- Hf2GeSiO8 (I-4): PBEsol formation energy -3.00 eV per atom